Computed values

amorphous Al2O3 on amorphous InGaZn4O7, O atom (bonded to 1 Al at 1.79 Å, 2 Zn at 1.93 to 1.97 Å and 1 Mg at 2.17 Å; bonded to the added Mg; 0.5 Å into the amorphous InGaZn4O7 from the interface) at Mg on Zn's site with added H (charge +1; 2.2 Å into the amorphous InGaZn4O7 from the interface) in a stack | HSE06 ΔSCF (remark: atoms' shifts narrowly missed their lab check; one small model of the interface) | O 1s chemical shift from the average binding energy in the bulk-like region of the amorphous InGaZn₄O₇ in the absence of the defect 0.78 eV
a-InGaZnO (In:Ga:Zn = 5:1:6), Zn atom (bonded to 4 O; 3.02 Å from the defect) at an O vacancy holding one H (charge -1; as H on metal; the missing O was bonded to 4 In; nearest metals In at 1.5 Å, In at 2.1 Å, In at 2.2 Å, In at 2.5 Å and Zn at 3.7 Å) | r2SCAN meta-GGA (remark: not checked against measurements; a learned potential made the glass; it may ionize in a larger cell; metals trap two of the electrons, and in HSE06 such forms are almost never as stable as charge +1; without the cell's charged background, about 0.2 eV higher per unit of positive charge; with the core hole its sign may differ) | initial-state contribution to the Zn 1s binding energy shift from the average over Zn atoms in the defect-free film -0.03 eV | initial-state zinc 1s core-electron binding energy minus that of the same atom without the defect -0.17 eV
AlN (aluminium nitride), substitutional iridium impurity at the aluminum site (IrAl), charge 0, spin 1, about C3v symmetry, nucleus: Al with 4 N at 1.89 to 1.90 Å, 5.4 Å from the atom with the most spin, mean of 3 alike | DD-PBE0 on HSE06 geometries (remark: the isotropic part lacks core polarization) | isotropic component of the aluminum-27 hyperfine interaction 0.39 MHz | ²⁷Al anisotropic hyperfine constant b (A∥ = a + 2b) 0.13 MHz
H at the Σ5 (210)[001] symmetric tilt grain boundary in fcc Al, one solute atom per 0.89 nm² | r2SCAN meta-GGA (remark: only its sign was checked against measurements) | Δ(2γ_int) per solute atom in the Rice-Wang model, solute at its most stable site on either fracture surface (negative = embrittling) -0.53 eV | change in the Griffith work of interfacial separation due to the solute (most stable site on either fracture surface) -0.10 J/m^2
otherwise hydrogen-terminated Si(110) surface, band of the wag of SiH2 bonded to Cl and Ge (one mode per cell) at the reacting site after the step SiH2Cl2(g) → SiH2Cl* + Cl* (at two bonded surface atoms (bare Si and bare Ge)), 1.3 nm² surface cell | DFT (PBEsol) (remark: not checked against measurements; the product may have lower forms) | infrared intensity I⊥ (per cell, field perpendicular to the surface plane) 76 km/mol
(Li, P)-codoped AlN in the rocksalt structure (8.33% and 8.33% of cation sites, respectively), zero stress, one Al₄₀Li₄P₄N₄₈ special quasirandom structure (SQS) | HSE06 on r²SCAN+rVV10 geometries (remark: not checked against measurements) | VBO vs. wurtzite phase, anion-site alignment -0.23 eV | conduction band edge position relative to the wurtzite conduction band edge, aligned at the anions 0.74 eV
hydroxylated bixbyite In2O3(111), with 3.4 bridging OH per nm², C atom (in C12H33HfN4; bonded to 2 H, N and C; C-N 1.46 Å, C-C 1.52 Å; one of 2 alike) of reacted Hf(NEtMe)4 (turned into C12H33HfN4 (with H from the slab, on O)), coverage 0.56 per nm² | r²SCAN ΔSCF on r²SCAN+rVV10 geometries (remark: not checked against measurements; other products may be lower) | carbon 1s core-electron binding energy shift (ΔCEBE) from C bonded to 2 H, N and C in gaseous tetrakis(ethylmethylamino)hafnium -0.86 eV | ΔEIS(C 1s) relative to C bonded to 2 H, N and C in gaseous Hf(NEtMe)4 0.11 eV | ΔBE_FS of C 1s relative to C bonded to 2 H, N and C in gaseous Hf(NEtMe)4 -0.97 eV
the reactant complex of the gas-phase reaction Hf(CH3O)3Cp + SiH(OSiH3)3 → HfH(CH3O)2Cp + Si(OCH3)(OSiH3)3, singlet; second reactant: a molecular model of a hydride; surface modeled: silica | ωB97X-D3(BJ) | Si-O internuclear distance for the bond formed in going from reactants to products 1.83 Å | Si-O Mayer bond order (bond formed by the reaction) 0.67
gas-phase oxidative addition of Si₂H₆ to RhH(CO)₃ to form RhH(SiH₃)₂(CO)₃ | PBE0-D3(BJ)//ωB97X-D3(BJ) (remark: the same calculation in ωB97M-V missed its lab check on activation energies) | ΔH‡(298 K) relative to separated reactants on the singlet surface 11.8 kJ/mol
amorphous In-Ga-Zn oxide (In:Ga:Zn = 1:1:4), O atom (bonded to 1 Ga and 3 Zn; 2.43 Å from the defect) at an O vacancy with one H 4.2 Å away (charge -1; as H on metal; the missing O was bonded to 1 In and 3 Zn; the metals nearest to the vacant site are Ga at 1.5 Å, In at 1.8 Å, Zn at 2.5 Å, Zn at 2.6 Å and Zn at 3.3 Å) | r2SCAN meta-GGA (remark: not checked against measurements; a learned potential made the glass; metals trap two of the electrons, and in HSE06 such forms are almost never as stable as charge +1; without the cell's charged background, about 0.2 eV higher per unit of positive charge; with the core hole its sign may differ) | initial-state contribution to the O 1s binding energy shift from the average over O atoms in the defect-free film 0.50 eV | initial-state oxygen 1s core-electron binding energy minus that of the same atom without the defect 0.07 eV
a-InGaZnO₄ with 6.9 surface OH sites per nm², band of the bend of OH bonded to two Zn (the lower in wavenumber of 2 such; one mode per cell) at the reacting site after the step O-HfCl3* + H2O → O-HfCl2(OH)* + HCl (earlier: HfCl4 binds at O-H and loses Cl as HCl), 1.2 nm² surface cell | rev-vdW-DF2 (remark: such values missed their lab check in r2SCAN+rVV10; one small patch, and a learned potential made the glass; other bonds also changed, which the equation doesn't show; the product may have lower forms; less sure, as it couples to atoms that were held) | harmonic frequency 774 1/cm
amorphous gallium zinc oxide with an atomic Ga:Zn ratio of 1:1, Zn atom (bonded to 4 O; 3.46 Å from the defect) at an O vacancy (charge 0; the missing O was bonded to 2 Ga and 1 Zn; nearest metals Ga at 1.2 Å, Ga at 1.6 Å, Zn at 2.1 Å, Zn at 2.8 Å and Ga at 3.2 Å) | r2SCAN meta-GGA (remark: such values missed their lab check; a learned potential made the glass) | C_Q(⁶⁷Zn) -28.3 MHz | electric field gradient asymmetry parameter 0.80
galena (lead sulphide), substitutional hydrogen impurity at the sulfur site (HS), chemical potentials referenced to the elemental phases | r²SCAN+rVV10 with HSE06 band edges (remark: not checked against measurements) | energy of defect formation with the Fermi level at the gap centre 2.33 eV | favored charge state for the Fermi level at the gap center 1 e
transition state of the gas-phase reaction MoH2Cp2 + C6H5OH → MoH2(OC6H5)Cp + CpH, singlet path; second reactant: a molecular model of a phenolic hydroxyl; surface modeled: an oxidised carbon mask, or a resist | ωB97X-D3(BJ) | d(H–C) of the forming bond 1.36 Å | MBO(H···C) for the bond being formed 0.53
a-InGaZnO (In:Ga:Zn = 3:1:1), O atom (bonded to 2 In and 1 Ga; to 2 In, 1 Ga and 1 Zn without the defect; 2.29 Å from the defect) at an O vacancy (charge +2; the missing O was bonded to 1 In and 2 Ga; nearest metals Ga at 2.1 Å, Ga at 2.2 Å, In at 2.8 Å, In at 3.4 Å and In at 3.5 Å) | r2SCAN meta-GGA (remark: such values missed their lab check; a learned potential made the glass) | ¹⁷O quadrupolar coupling constant C_Q 4.84 MHz | electric field gradient asymmetry parameter 0.71
gaseous AlMe2(NC4H8), name: dimethyl(pyrrolidino)aluminium | PBE0-D3(BJ)//ωB97X-D3(BJ) | vertical IP 7.89 eV
bare (110)-oriented molybdenum surface, O atom (in C11H10Co2O5; bonded to C, and to Mo of the surface; one of 2 alike) of the adsorbed product of the step CCTBA → CO* + C11H10Co2O5* (CCTBA dissociates at its Co-C bond), at a coverage of 0.89/nm² | RPBE ΔSCF on r²SCAN+rVV10 geometries (remark: not checked against measurements; the product may have lower forms) | ΔEB(O 1s) + Φ(adsorbate-free surface), relative to gaseous Co2(CO)6(HC≡CtBu), O bonded to C -3.96 eV
(530)[001] symmetric tilt CSL boundary (Σ = 17) in diamond-lattice Ge | HSE06 hybrid DFT (remark: from thin grains and few k-points, so it can be tenths of an eV off) | calculated band gap Eg 0.55 eV | highest occupied level relative to the bulk valence band maximum -0.10 eV | lowest empty level referenced to the bulk CBM -0.27 eV
amorphous indium gallium oxide with an atomic In:Ga ratio of 2:1, In atom (bonded to 6 O at 2.09 to 2.40 Å), quenched structure 6, no defects | r²SCAN with semicore states (remark: such values missed their lab check, which had only other elements; a learned potential made the glass; the sign means little, as η is near 1) | C_Q (e²qQ/h) of ¹¹⁵In 132 MHz
reaction Mo((CH3)3CN)2* → Mo(CH3C(CH2)(CH3)N)((CH3)3CN)* + H* on Si-terminated Mo5Si3(110) | RPBE//rev-vdW-DF2 | intrinsic activation energy of the surface step, from the adsorbed reactant 1.29 eV
H/Si₀.₅Ge₀.₅(100)-(2×1) (1 H per dimer atom) + HF (3.3 nm⁻²), recoil ejection of GeHSiF3 from the surface, one run with GeHSiF₃ recoiling as a unit at an initial 6.279 eV along the outward normal, bound to the surface by 2 Ge–Ge bonds, its Ge starting 3.13 Å below the uppermost atom, 1.22 nm² supercell at 0 K | r²SCAN molecular dynamics | net restoring force F acting on the recoiling GeHSiF₃ at 316.3 fs 0.09 eV/Å
the reaction HCOOH* → HCOO* + H* on Ru(0001) precovered with 2.5 acac per nm², 1.59 nm² cell, acac: acetylacetonate | harmonic transition-state theory on r²SCAN+rVV10//rev-vdW-DF2 (remark: the same calculation in rev-vdW-DF2 missed its lab check on clean surfaces' barriers; any barrier to entering the layer is left out) | base-10 logarithm of the reaction probability per incident gas molecule at 300 °C, if not blocked by the layer -0.2
amorphous In-Ga oxide (In:Ga = 3:1), Ga atom (bonded to 4 O; 3.82 Å from the defect) at an O vacancy (charge +2; the missing O was bonded to 3 In; nearest metals In at 2.2 Å, In at 2.3 Å, In at 2.4 Å, Ga at 3.6 Å and Ga at 3.8 Å) | LAK on r²SCAN geometries (remark: such values missed their lab check; a learned potential made the glass; includes a lasting rearrangement of the glass) | ⁷¹Ga quadrupole coupling C_Q (eQV_zz/h) -15.1 MHz
clean (010)-oriented β-Ga₂O₃ slab, reaction Ga(dmae)2* + Hdmae(g) → Ga(dmae)3* + H* (on O) (dmae = 2-dimethylaminoethoxide) at a top Ga atom (originally bonded to 3 O), 1.37 nm² supercell | ωB97M-V//r²SCAN+rVV10 (remark: not checked against measurements; a state may be metastable; crowded by its periodic images; the surface is metastable, as it has a lower form) | reaction energy for uptake of the ligand -1.54 eV
SiH3(NMe2) adsorbed on bare monoclinic WO3(001), associative (non-dissociative) adsorption at 0.92 nm⁻² | RPBE-D3//r²SCAN+rVV10 (remark: not checked against measurements; at best metastable, as a reacted form is lower in r2SCAN+rVV10) | E_slab+ads − E_slab − E_ads,free -0.85 eV
single Pb adatom on the Ti(0001) surface | DFT (PBEsol) (remark: the program warned about an electronic state) | nearest-neighbor Ti distance at the saddle point of the minimum-barrier hop 2.79 Å | saddle-point height over the outermost atom of the clean surface, lowest-energy hopping path 2.31 Å | magnitude of the adatom's Hirshfeld magnetic moment (spin only) at the easiest hop's transition state 0.01 μ_B
amorphous indium zinc oxide with an atomic In:Zn ratio of 1:5, O atom (bonded to 4 Zn at 1.93 to 2.00 Å), quenched structure 5, no defects | LAK on r²SCAN geometries (remark: such values missed their lab check; a learned potential made the glass) | ¹⁷O quadrupolar coupling constant C_Q -1.66 MHz
alpha-quartz SiO2 [P3221], vacancy of O next to a vacancy of O, net spin 1 μB at charge +1 and 0 μB at charge 0, in a metastable form at charge +1 | DD-r²SCAN (remark: one charge is never the lowest (negative U); from an extrapolated curve; such barriers missed their lab check, and real ones can be far lower) | hole capture barrier Eb (classical, CCD, initial charge state q = 0) 0.36 eV
added carbon atom in amorphous W₆₄B₂₀N₁₆, averaged over cells | r²SCAN on a learned potential's geometries (remark: a learned potential made the glass; too high, as those sites weren't relaxed in DFT) | median of the other sites' energies referenced to the most stable site 2.35 eV
amorphous gallium zinc oxide with an atomic Ga:Zn ratio of 1:5, Zn atom (neighbours O at 1.92, 1.96 and 1.99 Å; H at 1.61 Å; nearest metal Zn at 2.84 Å; 1.61 Å from the defect) at an O vacancy holding two H (charge 0; as two H on metals; the missing O was bonded to 4 Zn; nearest metals Zn at 1.6 Å, Zn at 2.1 Å, Zn at 2.1 Å, Zn at 2.7 Å and Zn at 3.5 Å) | r²SCAN ΔSCF (remark: not checked against measurements; a learned potential made the glass; includes a lasting rearrangement of the glass) | XPS chemical shift ΔEb of the Zn 2p level relative to its mean in the defect-free film 0.06 eV
gas-phase reaction AlMeCl2 + HF → AlFCl2 + CH4 | transition-state theory on ωB97M-V//PBE0-D3(BJ) (remark: not checked against measurements; the reactants first form a complex; the barrier from the reactants' complex may be much higher) | log10 of the pseudo-first-order rate constant in s⁻¹ at 100 Pa of co-reactant and 200 °C 4.0 | log10 of the pseudo-first-order rate constant in s⁻¹ at 100 Pa of co-reactant and 300 °C 3.7 | log10 of the pseudo-first-order rate constant in s⁻¹ at 100 Pa of co-reactant and 400 °C 3.5
wurtzite beryllium monoxide, substitutional rhenium impurity at the beryllium site (ReBe) | DD-RSH-CAM | nearest-neighbour Re–O distance, charge state -1 2.06 Å | rhenium displacement from the lattice site in the -1 charge state 0.37 Å | nearest-neighbour Re–O distance, charge state -2 1.95 Å | rhenium displacement from the lattice site in the -2 charge state 0.33 Å | nearest-neighbour Re–O distance, charge state -3 1.99 Å | rhenium displacement from the lattice site in the -3 charge state 0.29 Å